First-principles data

HSE06 run on LiSr2CuO4 (space group P4/mmm) finished: incompressibility = 101 GPa
PET-MAD-S 1.6 (machine-learned potential) run on RhAsSe (space group Pca21) finished: incompressibility = 135 GPa
GAM run on Mn3Ni (space group Pm-3m) (remark: doubtful) finished: incompressibility = 248 GPa
PET-OMAD-S (machine-learned potential) run on Ga2SSe2 (space group Cm) finished: incompressibility = 31 GPa
r2SCAN run on Co2FeSn3 (space group Cmmm) (remark: not the ground state; doubtful: it relaxed to a cell whose proportions differ from the given one's by over 8%) finished: incompressibility = 114 GPa
PBEsol run on Sn3Ge2Pb7 (space group Cm) finished: incompressibility = 36 GPa
PBEsol run on Zr6ZnP2 (space group P-62m) finished: incompressibility = 134 GPa
PET-OMAD-S (machine-learned potential) run on Be2TeO (space group Cm) finished: incompressibility = 53 GPa
PET-OMAD-S (machine-learned potential) run on CaAuAs (space group P-62m) finished: incompressibility = 79 GPa
PBEsol run on SnZrBr6 (space group R-3) finished: incompressibility = 18 GPa
SevenNet-l3i5 (machine-learned potential) run on NiAg7 (space group Fm-3m) finished: incompressibility = 113 GPa
PET-MAD-S 1.6 (machine-learned potential) run on BaLa2Cd (space group P4mm) finished: incompressibility = 25 GPa
rVV10 run on Ti2V3S4Se6 (space group P3m1) finished: incompressibility = 39 GPa
HISS run on LaScGa2 (space group P4/mmm) finished: incompressibility = 70 GPa
PET-OMAD-S (machine-learned potential) run on YZrP2 (space group R-3m) finished: incompressibility = 116 GPa
PBEsol run on Rb2LaScS4 (space group P-3m1) finished: incompressibility = 44 GPa
LDA run on SrCu2 (space group P6/mmm) finished: incompressibility = 61 GPa
PBEsol run on LiCd2GaS4 (space group I-42m) finished: incompressibility = 52 GPa
PBEsol run on CaPt6B2 (space group P6/mmm) finished: incompressibility = 187 GPa
PBEsol run on PtFe2Ni (space group R-3m) finished: incompressibility = 222 GPa
PBEsol run on Ti2GaC (space group R3m) finished: incompressibility = 149 GPa
SevenNet-0 (machine-learned potential) run on ZnPd2In (space group P4/mmm) finished: incompressibility = 123 GPa
BEEF-vdW run on SrGaP (space group P3m1) finished: incompressibility = 40 GPa
PBEsol run on Sc3In3AlN7 (space group R3m) finished: incompressibility = 202 GPa